Simulation summary

Within DFT-HSE06, Ag2GaAlS4 (space group I-4) is found to have a formation energy of -0.77 eV atom⁻¹.
Within r²SCAN+rVV10, γ-SeO2 (space group Pmc21) is found to have a bulk modulus B_0 of 31 GPa.
Within r²SCAN+rVV10, Sb2Se2S (space group #166) is found to have a formation energy of -0.28 eV atom⁻¹.
Ir3BSb (space group P21/m) was studied in r²SCAN+rVV10, where its density equals 15.43 g/cm^3, its signed distance to the hull of all other phases (positive above) equals 312 meV atom⁻¹, its E_coh equals 6.31 eV atom⁻¹ and its D(E_F) equals 0.51 per eV per atom.